Calculated properties

Formula, Space group, Case, Theory, Remark, Result
ordered CdGe₀.₅Si₀.₅As₂, I4̄, "Sb(Ge) defect, in the growth that favours it most", r2SCAN+rVV10 with HSE06 band edges, -, ΔEf(q = +1) with the Fermi energy at the VBM 0.21 eV; ΔEf(q = 0) with the Fermi energy at the VBM 1.22 eV; ΔEf(q = -1) with the Fermi energy at the VBM 2.44 eV
ordered Hf₀.₅Zr₀.₅O₂, Cmmm, "Zrᵢ defect, in the growth that favours it most", r2SCAN with HSE06 band edges, further charges may be stable, ΔEf(q = -2) with the Fermi energy at the VBM 13.18 eV; ΔEf(q = -3) with the Fermi energy at the VBM 18.17 eV; ΔEf(q = -4) with the Fermi energy at the VBM 23.15 eV
RuYNaH₆, F4̄3m, "Co(Ru) defect, in the growth that favours it most", r2SCAN with HSE06 band edges, further charges may be stable, ΔEf(q = +3) with the Fermi energy at the VBM -1.23 eV; ΔEf(q = +2) with the Fermi energy at the VBM -1.41 eV; ΔEf(q = +1) with the Fermi energy at the VBM -1.90 eV; ΔEf(q = 0) with the Fermi energy at the VBM 1.22 eV; ΔEf(q = -1) with the Fermi energy at the VBM 4.52 eV
Nb₂CaO₄, Pbcm, "V(Ca) defect, in the growth that favours it most", r2SCAN with HSE06 band edges, further charges may be stable, ΔEf(q = -2) with the Fermi energy at the VBM 1.60 eV